formula & case & functional & remark & result \\
\hline
baddeleyite (zirconia) & substitutional C on the O site paired with substitutional C on the O site, charge +1, spin 1/2, on the O site with 3 Zr at a mean 2.09 Å and the O site with 3 Zr at a mean 2.09 Å, about C1 symmetry, nucleus: O with 4 Zr at 2.13 to 2.34 Å, 2.74 Å from the atom with the most spin & HSE & - & smallest-magnitude principal value of the ¹⁷O hyperfine tensor -3.28 MHz; intermediate-magnitude principal value of the ¹⁷O hyperfine tensor -3.31 MHz; ¹⁷O A-tensor eigenvalue of largest magnitude -9.09 MHz; core contribution to the ¹⁷O Fermi contact term 1.26 MHz \\
indium phosphide (InP) & C at an interstitial site, charge +2, no free-carrier scattering, 1e20 defects/cm³, 300 K, relaxation-time approximation & HSE06 (partly with r2SCAN force constants) + T-matrix and Boltzmann transport & the same calculation in r2SCAN missed its lab check on dopants that give free carriers; the defect's scattering is probably a little low; from a small supercell, whose images affect the defect strongly & frequency up to which the spectral thermal conductivity integrates to 50% of κ$_{lat}$ 0.77 THz; mean free path below which phonons carry 50% of the heat 610 nm \\
the aqueous cleavage of the Si-N bond of SiCl(OH)2-NHSiH3 (a cluster model of nitride with leftover Cl) by HF2⁻ with NH4⁺ & 3 further explicit waters, etchant at 1 mol/L, its parts already together, associative path & ωB97M-V/SMD//B3LYP-D4 & this method missed its lab check & ΔG$_{PC}$ relative to isolated reactants (T = 25 °C) -49.0 kJ/mol \\
α-cristobalite SiO$_2$(101) at a hydroxyl coverage of 4.9 nm⁻² (one OH per silanol Si) & reaction O-Ta(NtBu)(NEtMe)2* + H2O → O-Ta(NtBu)(NEtMe)(OH)* + HNEtMe (co-reactant's ligand exchange; following O-H* + Ta(NtBu)(NEtMe)3 → O-Ta(NtBu)(NEtMe)2* + HNEtMe; the grafted Ta is bonded to one O of the surface), 1.63 nm² cell & r2SCAN+rVV10 & the reference surface relaxed to a lower form & TS bond length of the new Ta-O bond 2.40 Å; TS bond length of the new H-O bond 1.55 Å; TS bond length of the new H-N bond 1.47 Å; interatomic O-H distance at the TS for the shorter of two bonds that break 1.01 Å; transition-state O-H bond length, longer of the two bonds broken 1.10 Å; TS bond length of the scissile Ta-N bond 2.10 Å \\